Zn2Rh3Nb (Cmmm) / r²SCAN / formation energy -0.6 eV per atom
XeF3 (P21/c) / r2SCAN+rVV10 / mean Bader basin volume (Xe) 24.8 Å³ / mean Bader basin volume (F) 15.3 Å³
GaTiSc2N (P4/mmm) / r²SCAN / volume 16 Å³ per atom
C11H12O5 (P-1) / r2SCAN+rVV10 / distance to the next valence band 0.05 eV
PtIr2NiLa6 (R3) / r²SCAN / interband ε2 (3 eV) 14 / interband ε2 (5 eV) 7.5
ZnY4Te (Pnma) / r²SCAN / states at the Fermi level per eV per atom of its element (Y 4d) 0.98 / states at the Fermi level per eV per atom of its element (Zn 3d) 0.010 / states at the Fermi level per eV per atom of its element (Te 5s) 0.008 / states at the Fermi level per eV per atom of its element (Te 5p) 0.048
RaHfP2O8 (C2/m) / r²SCAN / nearest neighbours (P–O) 1.51 Å / nearest neighbours (Hf–O) 2.02 Å / nearest neighbours (Ra–O) 2.92 Å
AlZr4N2S (P-6m2) / r²SCAN / quadrupole coupling size (N) 0.039 MHz / highest NQR line (N) 0.029 MHz / field gradient Vzz (S) 4.22 ×10²¹ V/m² / field gradient's asymmetry (S) 0.00 / quadrupole coupling size (S) 7.09 MHz / highest NQR line (S) 3.54 MHz
LiVO4C (P21/c) / r2SCAN+U / mean Bader charge (Li) 0.92 e / mean Bader charge (V) 1.94 e / mean Bader charge (C) 2.35 e / mean Bader charge (O) -1.30 e
Cu4Ge (Imma) / HSE06 / calculated band gap 0.0 eV
SnBiCsCl6 (P312) / r2SCAN+rVV10 / quadrupole coupling size (Bi) 0.539 MHz / highest NQR line (Bi) 0.090 MHz / field gradient Vzz (Sn) 1.00 ×10²¹ V/m² / field gradient's asymmetry (Sn) 0.00 / field gradient Vzz (Cl) -6.97 ×10²¹ V/m² / field gradient's asymmetry (Cl) 0.98
AuPd6Mg2 (P42/mnm) / r²SCAN / nearest neighbours (Mg–Pd) 2.73 Å / nearest neighbours (Pd–Au) 2.79 Å
SnIn5Ag (C2/c) / r²SCAN / states at the Fermi level 0.40 per eV per atom
MgPdPtCu (Pmmm) / r²SCAN / shear modulus 49.1 GPa / Young's modulus 133 GPa / Poisson ratio 0.36 / density 11.3 g/cm³ / hydrostatic bulk modulus 153 GPa / universal anisotropy index 4.5
HfSc3C2S2 (P3m1) / r²SCAN / states at Fermi level with spin-orbit coupling 0.27 per eV per atom / cohesive energy with spin-orbit coupling 6.43 eV/atom
Nb2NiS6 (C2/m) / r2SCAN+rVV10 / absorption of a small sphere in water (400 to 700 nm) 8.9 μm²/μm³ / absorption of a small sphere in water (700 to 1350 nm) 3.7 μm²/μm³
Ba2Pd4Ge3Sb (P-4m2) / r²SCAN / nearest neighbours (Pd–Ge) 2.57 Å / nearest neighbours (Pd–Sb) 2.69 Å / nearest neighbours (Ba–Pd) 3.43 Å
ZnTi5Sb2 (I4/mcm) / r²SCAN / bulk modulus 126 GPa
La4SiSbSe2 (P2/m) / r2SCAN+rVV10 / mean Bader charge (La) 1.59 e / mean Bader charge (Si) -1.89 e / mean Bader charge (Sb) -1.64 e / mean Bader charge (Se) -1.41 e
Ga3Pd4NiLa2 (P-4m2) / r²SCAN / mean Bader basin volume (La) 21.8 Å³ / mean Bader basin volume (Ni) 15.1 Å³ / mean Bader basin volume (Pd) 21.2 Å³ / mean Bader basin volume (Ga) 15.8 Å³
Nb3Cu2N (P4132) / r²SCAN / interband ε2 (3 eV) 17 / interband ε2 (5 eV) 8.9
In2Cu4MnTi (P4/mmm) / r²SCAN / resistivity times mean free path along worst axis 17.3 ×10⁻¹⁶ Ω m² / spin polarisation of current -2 %
RhCoFe2 (P4/mmm) / r²SCAN / colour CIELAB (L*) 77 / colour CIELAB (a*) -1 / colour CIELAB (b*) -3 / colour CIELAB (C*) 3
ZnMoTa2 (P4/mmm) / r²SCAN / volume 16 Å³ per atom